| compound | system | functional | remark | energy barrier for polarization reversal [meV per formula unit] |
|---|---|---|---|---|
| polar o-ZrO₂ co-doped on the cation sublattice with Mg (6.25%) and Nb (12.5%) | cell relaxed to zero stress, single Zr₂₆Nb₄Mg₂O₆₄ SQS, lowest-energy polarization inversion path found with no imposed uniformity, 32 f.u. | r²SCAN | not checked against measurements | 26.1 |